Calculated properties

[optB88-vdW//r2SCAN+rVV10] a-SiO2 surface covered with fluorine at 4.1 atoms/nm², reaction F* + HfCp(NMe2)3 → NMe2* + Hf(C5H5)F(NMe2)2 (HfCp(NMe2)3 = (cyclopentadienyl)tris(dimethylamido)hafnium), 1.45 nm² periodic slab model (remark: r2SCAN+rVV10 missed its lab check on barriers; a higher saddle may lie on the way; a lower path may exist; one patch of a glass that a learned potential made; the slab has a lower form): activation barrier from the adsorbed state = -0.04 eV, energy of the transition state with respect to the separated reactants = -1.07 eV, largest local barrier along the path, from an on-path minimum = 0.08 eV
[rev-vdW-DF2] transfer of the cyclic ligand from Ta(cyclo[CCHCHCHCH])* to the Si-terminated TaSi2(10-12) surface, leaving a bare Ta adatom (remark: this method missed its lab check): transition-state energy relative to the adsorbed reactant = 3.09 eV
[r2SCAN+rVV10] polar orthorhombic HfO2 (space group Pca2₁), (011)-oriented film at -3% biaxial strain, lowest unconstrained polarization-switching path found for 32 formula units: V/N_cation at the transition state = 32.12 Å3, calculated energy band gap (at the transition state) = 5.0 eV
[B2GP-PLYP-D3(BJ)//ωB97X-D3(BJ)] gaseous RuHF2⁻, triplet, anion of: difluorohydridoruthenium (remark: the singlet is spin-contaminated, so the true gap is probably about twice this): singlet energy relative to the triplet (without ZPE) = 0.42 eV
[r2SCAN+rVV10] Ca/Ti co-substituted wurtzite Al0.67Sc0.33N with cation-site fractions of 2.08% Ca and 2.08% Ti, relaxed lattice parameters and positions (zero stress), one Al30Sc16TiCaN48 SQS, no configurational averaging: effective coordination number of Al = 4.0, d_mean(Al), bond length = 1.909 angstrom, effective coordination number of Sc = 4.0, d_mean(Sc), bond length = 2.076 angstrom, effective coordination number of Ca = 3.9, d_mean(Ca), bond length = 2.249 angstrom
[rev-vdW-DF2] solid C3H6Cl6Si3 (SMILES Cl[Si]1(Cl)C[Si](Cl)(Cl)C[Si](Cl)(Cl)C1), molecular crystal in the P-1 structure, primitive cell of 2 formula units (remark: this method missed its lab check on differences between like compounds; probably too high, as the crystal has no thermal expansion or disorder): ΔS_sub(298 K, 1 bar) = 206 J/(mol K)
[DLPNO-CCSD(T)/CBS//B3LYP-D4 plus ωB97M-V/SMD solvation] reaction SiH2(SiH3)-SiH3 + HF2⁻ (Si-Si cleavage, aqueous, Si cluster model), microsolvated by 3 extra waters, 1 mol/L etchant, associative route (remark: this method missed its lab check): Gibbs free energy of the reactant complex relative to the separated reactants at 25 °C = 32.6 kJ/mol, G(TS1) − ΣG(isolated reactants) at 25 °C (Si–F bond formation and 2 H transfers) = 84.5 kJ/mol, G(first intermediate, adduct) − G(separated reactants) at 25 °C = 74.8 kJ/mol, Gibbs energy of the 2nd intermediate with respect to the infinitely separated reactants at 25 °C (bond ruptured, new group attached to the centre) = 112.1 kJ/mol, ΔG(INT3) vs. separated reactants (bond broken, new group on the center, 25 °C) = 116.4 kJ/mol, free energy of TS4 (2 hydrogen transfers) relative to the isolated reactants at 25 °C = 118.5 kJ/mol
[r2SCAN] non-crystalline In–Ga–Zn oxide with [In]:[Ga]:[Zn] = 2:2:1, O atom (bonded to 2 In and 1 Ga; 3.21 Å from the defect) at interstitial H (charge -1; as H on metal; nearest metals In at 1.7 Å, In at 3.1 Å, In at 3.2 Å, Ga at 3.4 Å and Ga at 3.5 Å) (remark: such values missed their lab check; a learned potential made the glass; usually not the lowest form at this charge; includes a lasting rearrangement of the glass): ¹⁷O quadrupolar coupling constant C_Q = 5.07 MHz, electric field gradient asymmetry parameter = 0.43
[PBE0-D3(BJ)/SMD//B3LYP-D4 with 12 explicit outer waters] aqueous equilibrium [In(C2O4)2(H2O)2]⁻ + C2O4²⁻ ⇌ [In(C2O4)3]³⁻ + 2 H2O, ligand, in any protonation state: oxalate (remark: the same calculation in ωB97M-V/SMD missed its lab check; the method's mean absolute error on like measurements is 2.2 log units): lg K for complex formation at 25 °C = 1.9
[harmonic transition-state theory on RPBE//rev-vdW-DF2] the reaction SiH3OC(CH3)(CHC(CH3)(O))* → acac* + SiH3* on Ru(10-15), acac: acetylacetonate (remark: it probably has a faster way to split; only an estimate, as no saddle converged; a reactant or product has no intact minimum): log10 of the reverse rate constant in s⁻¹ at 300 °C, per site at unit coverages = -13.9
[r2SCAN+rVV10] Cl adsorbed on Si(111):H, one H per top Si atom, θ = 0.87 nm⁻² (remark: a bond of the surface opens): adsorption-induced vacuum level shift = 0.27 eV, absolute Hirshfeld spin moment of the adsorbate = 0.05 Bohr magnetons
[r2SCAN+rVV10] gaseous N,N'-dimethyl-2,4-pentanediimine (enamine) (Hnacnac), N atom (bonded to H and 2 C; donating an H bond to N), isolated, in vacuum: N-H bond distance = 1.04 angstrom, shortest N–C bond = 1.34 angstrom, maximum bond distance r_max(N–C) = 1.44 angstrom, H-to-acceptor separation in the H bond donated to nitrogen = 1.76 angstrom
[r2SCAN+rVV10] P42/nmc tetragonal HfO2 containing 6.25% cerium on the metal sites, epitaxially strained to the (111) plane of the polar phase at +2% biaxial strain, in its own lowest-energy orientation, single Hf30Ce2O64 SQS (remark: not checked against measurements; the tetragonal cell is distorted, and is tetragonal only on average): one third of the trace of the optical dielectric tensor = 4.86
[PBEsol + Landauer transport] Σ17 (334)[1-10] symmetric tilt grain boundary in CsCl-type RhAl (remark: the same calculation in r2SCAN missed its lab check on pure metals' clean boundaries; a lower structure may exist): RA = 2.92 fΩ m², mean electron reflection probability = 55.7 %, Landauer conductance per unit area = 0.1906 ×10¹⁵ S/m²
[DD-PBE0 on r2SCAN+rVV10 geometries] perovskite-phase SrTiO3 with Hf occupying 1 of the Ti sites in 4 formula units, (001)-oriented film under +1% biaxial strain, space group P1 (remark: not checked against measurements; for one orientation of the dopants): calculated energy band gap = 4.2 eV
[r2SCAN+rVV10] β-Si3N4(0001) with NH2 and NH coverages of 6.0 and 6.0 nm⁻², band of the wag of NH2 bonded to two Si (one mode per cell) at the reacting site after the step N-MoCl4* + NH3 → N-MoCl3(NH2)* + HCl (earlier: MoCl5 binds at N-H and loses Cl as HCl; one surface proton had also moved), slab model with a cell area of 1.5 nm² (remark: not checked against measurements; the product may have lower forms): IR intensity per cell with the field normal to the surface = 7.7 km/mol
[r2SCAN + Kubo-Greenwood on PBEsol geometries] AlRu (space group Pm-3m, #221), randomly distributed S_Al substitutional defects, Al-site fraction 12%, overall site fraction 6.1/100, no phonons, direction-averaged (remark: not checked against measurements): ρ_res = 21.9 μΩ-cm, ratio of residual resistivity ρ0 to defect content = 3.6 μΩ cm per % of sites
[scalar-relativistic CCSD(T)] an isolated pair of neutral Ti and W atoms, lowest electronic state found, classical scattering by the repulsive part of the potential, by centre-of-mass energy (remark: not checked against measurements; less sure, as one determinant describes the pair poorly): momentum transfer cross-section σmt at a collision energy of 100 eV = 3.89 Å², momentum transfer cross-section σmt at a collision energy of 300 eV = 2.57 Å², momentum transfer cross-section σmt at a collision energy of 1000 eV = 1.48 Å², momentum transfer cross-section σmt at a collision energy of 3000 eV = 0.795 Å²
[LDA] bilayer of WSSe (Se-W-S from the bottom) on MoSSe (S-Mo-Se from the bottom) in AbA CbC stacking, registry given bottom first, anions in caps, strained to a shared lattice constant a (remark: not checked against measurements): VBM relative to the vacuum level above = -6.011 eV, EC − E_vac,top = -4.591 eV
[r2SCAN + Landauer transport] bcc-Mo bicrystal, asymmetric Σ23 (5 -14 3)/(-5 -13 6), 40.5°, with O interstitial at the boundary, 86 sites prescreened with a machine-learned potential, this one at rank 54 from the most stable, 0.66 solute atoms per square nanometre (remark: this method missed its lab check on pure metals' clean boundaries): excess specific resistance relative to the clean boundary = 0.079 fΩ m², RA = 1.01 fΩ m², mean electron reflectance with the (5 -14 3) grain as the incident side = 55.4 %, mean electron reflectance with the (-5 -13 6) grain as the incident side = 54.7 %, Landauer conductance per unit area = 0.5472 ×10¹⁵ S/m²
[PBEsol] O_i at the asymmetric 31° (-5 -3 4)/(-3 2 1) GB in θ-CuAl2, 88 sites prescreened with a machine-learned potential, this one at rank 80 from the most stable, 0.91 solute atoms per square nanometre (remark: not checked against measurements): segregation energy E_seg referenced to the lowest-energy site in bulk CuAl2 (negative = favorable) = 1.60 eV
[r2SCAN+rVV10] Al-adatom-stabilized clean AlN(0001)-(2×2) surface, reaction GeH4(g) → GeH3* + H* (dissociative adsorption; GeH3 goes to the Al rest atom and H to the Al adatom) at an adatom and the nearest rest atom (bare Al and bare Al), 1.00 nm² simulation cell: TS distance between the Ge and Al atoms that become bonded = 3.36 angstrom, TS distance between the H and Al atoms that become bonded = 2.21 angstrom, R(Ge-H) in the transition-state geometry, bond broken = 1.56 angstrom, lower bound on ν_imag at the transition state = 187 cm^-1
[ωB97M-V/SMD//B3LYP-D4] TS1 of Si(OH)3-OSi(OH)3 + H2O (Si–O scission, H2SO4-assisted, aqueous, SiO2 cluster model), 3 further explicit waters, etchant at 1 mol/L, its parts already together, associative path; at this point: Si-O forms: bond order (Wiberg) of the Si–O linkage to the departing fragment = 0.68, IAO charge on the central Si atom = 1.91 e, intrinsic atomic orbital (IAO) charge of the departing oxygen = -1.02 e, Wiberg bond order of the Si–O bond being formed = 0.25
[ωB97M-V//PBE0-D3(BJ)] gas-phase reaction Hf(NMe2)(OMe)3 → Hf(NMe2)(OMe)2 + OMe (remark: not checked against measurements): BDE_298 = 483.3 kJ/mol, reaction Gibbs energy, ΔrG, at T = 298 K and p = 1 bar = 436 kJ/mol, reaction Gibbs energy, ΔrG, at T = 500 K and p = 1 bar = 400 kJ/mol, reaction Gibbs energy, ΔrG, at T = 700 K and p = 1 bar = 364 kJ/mol